{"compound": "Nb-doped W(100) (one substitutional dopant, site 3.1 Å below the surface)", "method": "rev-vdW-DF2", "remark": "this method missed its lab check on pure metals", "ΔE_sub (Nb from Nb(s), W to W(s)) [eV]": -0.31, "energy of the impurity at this site relative to the same kind of site 4.6 Å deep (negative means more stable here) [eV]": -0.14}
{"compound": "(101) surface of α-cristobalite SiO2 with a single-silanol density of 4.9 nm⁻²", "system": "C atom (in C2H5OSb; bonded to 3 H and C) of the adsorbed product of the step O-Sb(OEt)2* + H → O-Sb(OEt)* + EtOH (earlier: Sb(OEt)3 binds at O-H and loses OEt as EtOH), surface coverage 0.61 nm⁻²", "method": "r²SCAN ΔSCF on r²SCAN+rVV10 geometries", "remark": "not checked against measurements; the product may have lower forms; less sure, as electrons probably drifted into a level that the hole pulls down", "core-level C 1s binding-energy shift (relative to C bonded to 3 H and C in gaseous Sb(OEt)3) [eV]": -0.49, "final-state (screening) part of the C 1s shift (relative to C bonded to 3 H and C in gaseous Sb(OEt)3) [eV]": -0.75}
{"compound": "amorphous In-Ga-Zn oxide (In:Ga:Zn = 2:1:1)", "system": "O atom (bonded to 1 In and 2 Ga; 3.27 Å from the defect) at interstitial H (charge -1; as a hydroxyl; nearest metals Ga at 2.4 Å, In at 2.5 Å, Ga at 2.7 Å, Zn at 2.7 Å and In at 2.7 Å)", "method": "HSE06 on r²SCAN geometries", "remark": "such values missed their lab check; a learned potential made the glass; metals trap two of the electrons, and in HSE06 such forms are almost never as stable as charge +1; includes a lasting rearrangement of the glass", "¹⁷O NMR quadrupolar coupling parameter C_Q [MHz]": 4.38}
{"compound": "an O vacancy near the interface of GeO2 on Ge(001)", "system": "4.8 Å into the amorphous GeO2 from interface 1, at a site bonded to 2 Ge", "method": "HSE06", "remark": "one site in one model; this method missed its lab check", "isotropic Ge-73 hyperfine coupling constant of the atom with the largest spin density, charge state -1 [MHz]": -653.8}
{"compound": "TiSi", "space_group": "Pnma", "system": "Mn migration by the vacancy mechanism, on Ti's site, paired with a vacancy of Ti, axes b < c < a", "method": "optB86b-vdW on r²SCAN geometries", "remark": "not checked against measurements", "E_b(solute–vacancy), with E_b > 0 for attraction [eV]": 0.24}
{"compound": "Pt", "space_group": "Fm-3m", "system": "free-standing (111) nanofilm (thickness 1.13 nm), slab of 5 atomic layers, ordered N adlayer (7.5 atoms/nm²) on the top surface", "method": "RPBE on rescaled PBEsol geometries", "remark": "this method missed its lab check on elements' work functions", "mean work function φ (upper and lower surfaces) [eV]": 5.81}
{"compound": "amorphous oxide with a metal composition of In:Ga:Zn = 1:3:6", "system": "O atom (bonded to 2 Ga and 1 Zn at 1.82 to 2.03 Å), quenched, defect-free, sample ID 7", "method": "r²SCAN with semicore states", "remark": "such values missed their lab check; a learned potential made the glass", "¹⁷O NMR quadrupolar coupling parameter C_Q [MHz]": 5.15}
{"compound": "amorphous gallium-zinc oxide (2:1 Ga:Zn)", "system": "O atom (bonded to 2 Ga and 1 Zn at 1.88 to 1.94 Å), quenched, defect-free, sample ID 6", "method": "LAK on r²SCAN geometries", "remark": "such values missed their lab check; a learned potential made the glass", "¹⁷O NMR quadrupolar coupling parameter C_Q [MHz]": 5.91}
{"compound": "Be atom dissolved interstitially in amorphous Ru50Zr50", "system": "starting positions at the largest voids, after relaxation, mean over sites", "method": "r2SCAN", "remark": "a learned potential made the glass", "m_Be at the transition state (TS) of the lowest-barrier hop [Bohr magnetons]": 0, "distance between Be and the closest neighboring atom at the saddle point of the lowest-barrier jump [Å]": 2.20}
{"compound": "Ag substituting for Ti at the (113) twin boundary in C54 TiSi2", "system": "2.79 solute atoms per nm², with a the shortest axis and c the longest", "method": "r²SCAN + Landauer transport", "remark": "this method missed its lab check on pure metals' clean boundaries; may not be converged", "added area-specific resistance vs. the undoped boundary [fΩ m²]": 0.29, "RA product [fΩ m²]": 1.96, "R̄ [%]": 54.1, "Landauer conductance per unit area [×10¹⁵ S/m²]": 0.2755}
{"compound": "h-BN", "system": "substitutional aluminum on the boron site (Al_B), spin state with total moment 0 μB for defect charge 0 and 1 μB for defect charge -1", "method": "DD-r²SCAN + one-dimensional multiphonon theory with HSE06 coupling", "remark": "one charge is never the lowest (negative U); one vibration describes it poorly; from an extrapolated curve; such values missed their lab check badly, and real capture can be far faster", "direct MPE electron capture cross section at 300 K (initial charge 0) [cm²]": 1.1e-14}
{"compound": "monoclinic ZrO2", "space_group": "P2_1/c", "system": "pair made of substitutional nitrogen on the oxygen site and substitutional titanium on the zirconium site (N_O–Ti_Zr), charge +4, at a 3-fold site of O, C1 symmetry, atom: the defect's N, with 2 O and 2 Zr as neighbours", "method": "r2SCAN", "highest single-atom vibrational wavenumber with all other atoms frozen [cm⁻¹]": 931, "middle principal Einstein frequency of the atom with the rest of the lattice held fixed [cm⁻¹]": 739, "ν̃_E (softest axis, all other atoms fixed) [cm⁻¹]": 312}
{"compound": "4H-SiC", "space_group": "P63mc", "system": "As on Si's site next to a vacancy of Si, 4H polytype, charge -3, on the Si site with 4 C at 1.88 to 1.89 Å and the Si site with 4 C at 1.89 to 1.90 Å, atom: C with 2 Si at 1.79 Å and 1 As at 1.82 Å, 1.8 Å from the defect", "method": "r2SCAN", "ground-state partial charge on carbon from Bader analysis [e]": -2.07, "Bader charge difference Δq of C (defective minus pristine crystal) [e]": 0.66}
{"compound": "the gas-phase ion-pair formation e⁻ + Mg(iPr)2 → Mg(iPr)⁻ + iPr⁺ + e⁻", "method": "r²SCAN-D4//ωB97X-D3(BJ)", "remark": "not checked against measurements", "E_th (thermochemical, 0 K) [eV]": 8.35}
{"compound": "monoclinic HfO2", "space_group": "P2_1/c", "system": "pair made of substitutional nitrogen on the oxygen site and substitutional tantalum on the hafnium site (N_O–Ta_Hf), O site with Hf coordination number 4 and average bond distance 2.20 Å, supercell moment 1 μB for charge -1, 2 μB for charge -2", "method": "HISS", "remark": "the pair isn't bound at some charges; such values missed their lab check", "Franck–Condon relaxation energy in charge state -1 after a vertical transition from charge state -2 [eV]": 0.86, "S_HR in charge state -1, from the geometry of charge state -2": 14, "ħω_eff, charge state q = -1, along the -1/-2 configuration coordinate [meV]": 55, "Franck–Condon relaxation energy in charge state -2 after a vertical transition from charge state -1 [eV]": 0.78, "S_HR in charge state -2, from the geometry of charge state -1": 13, "ħω_eff, charge state q = -2, along the -1/-2 configuration coordinate [meV]": 51}
{"compound": "CCH2CCHCHCC adsorbed on Ir(100)", "method": "rev-vdW-DF2", "shortest C-Ir distance (adsorbate C, surface Ir) [Å]": 1.92, "longest intra-adsorbate C-C bond length [Å]": 1.54}
{"compound": "bare rutile SnO2(110)", "system": "etch step *SnF2 + HF(g) → *SnF2-F + H (on 1 O) (HF splitting its H-F bond; once the site has reacted with 2 HF), 1.29 nm² cell", "method": "r²SCAN+rVV10", "remark": "not checked against measurements; sensitive to the slab's thickness", "energy of reaction (infinitely separated reactants to product) [eV]": 0.41}
{"compound": "rutile TiO2", "space_group": "P42/mnm", "system": "Ru on Ti's site, net spin 2 μB at charge +2 and 3 μB at charge +1", "method": "HISS", "remark": "a lower electronic state was found; depends on the cell's size; the host also self-traps holes; such barriers missed their lab check, and real ones can be far lower", "classical hole capture barrier at charge +1 from the configuration coordinate diagram [eV]": 0.04, "nonradiative hole capture barrier in the Marcus approximation, charge state +1 before capture [eV]": 0.05}
{"compound": "*HCOOH → *COOH + *H on C2H5*-precovered Ru(10-15), 5.9 C2H5* nm⁻²", "system": "in-plane cell area 1.35 nm²", "method": "r²SCAN+rVV10//rev-vdW-DF2", "remark": "not checked against measurements; the layer rearranges into a higher form than its reference, and a lower one may exist; the layer rearranges into a lower form than its reference; the layer has a lower arrangement that the search missed; the search may have missed a lower arrangement of the layer", "ΔE_rxn (species adsorbed separately) [eV]": -0.83}
{"compound": "intermediate of the HF2⁻ anion breaking the Si-N linkage in the SiN_x cluster model Si(OH)3-NH2 in aqueous solution", "system": "6 further explicit waters, etchant at 1 mol/L, associative path; at this point: adduct", "method": "ωB97M-V/SMD//B3LYP-D4", "Wiberg bond order (WBO) of the silicon–nitrogen bond to the leaving group": 0.42, "IAO atomic charge at the Si centre [e]": 1.89, "q_IAO(leaving N) [e]": -0.77, "Si-F Wiberg bond order (new bond)": 0.49}
{"compound": "corundum-type Ga2O3", "system": "substitutional manganese on the gallium site (Mn_Ga), defect conc. 1E20/cm3, q = +1, 3 unpaired e⁻, directional avg., excl. free-carrier scattering", "method": "r²SCAN + T-matrix and Boltzmann transport", "remark": "this method missed its lab check on dopants that give free carriers; leaves out scattering by the defect's spin or reorientation", "κ_lat at 300 K with the defects modeled as pure mass disorder [W m-1 K-1]": 16.3}
{"compound": "bixbyite In2O3", "space_group": "Ia-3", "system": "substitutional rhodium on the indium site (Rh_In), In site with O coordination number 6 and average bond distance 2.18 Å, supercell moment 1 μB for charge +1, 0 μB for charge 0", "method": "HSE06 + one-dimensional multiphonon theory", "remark": "the host also self-traps holes; such values missed their lab check badly, and real capture can be far faster", "direct multiphonon hole capture cross-section at 300 K, charge state 0 [cm²]": 1e-17, "direct multiphonon hole capture cross-section at 150 K, charge state 0 [cm²]": 6.4e-18, "direct multiphonon hole capture cross-section at 450 K, charge state 0 [cm²]": 2.2e-17, "C_p (300 K, direct multiphonon capture, defect charge q = 0 before capture) [cm³/s]": 5.4e-11, "thermal activation energy of σ_p near 300 K, hole capture by the defect in charge state 0 [eV]": 0.04}
{"compound": "a bilayer of H-MoSeTe (Se-Mo-Te from the bottom) on H-MoSeTe (Te-Mo-Se from the bottom) in AbA BcB stacking", "system": "sites lettered from the bottom, anions in capitals", "method": "HSE06 on r²SCAN+rVV10 geometries", "remark": "not checked against measurements", "valence-band splitting Δ_v(K) between the two highest bands [meV]": 68, "⟨φ⟩_top − ⟨φ⟩_bottom (layer averages of the electrostatic potential at the atoms) [mV]": -64.3}
{"compound": "Br-for-OH exchanged (6.9 nm⁻²) reconstructed amorphous InGaZnO4 with OH", "system": "recoil ejection of ZnBr from the surface, kick along the outward normal to the group ZnBr as a whole with ligands that it shared with its neighbours, which has 2 Zn-O, 1 Zn-Br, 1 Br-In and 1 Br-Zn bonds to the surface and whose Zn lies 1.66 Å below the highest atom, 1.16 nm² cell at 0 K", "method": "r²SCAN molecular dynamics", "remark": "not checked against measurements; may be off, as the trajectory didn't conserve energy well; a learned potential made the glass", "estimated outward kinetic energy of the ejected ZnBr2 after a recoil of 4.775 eV [eV]": 0.39}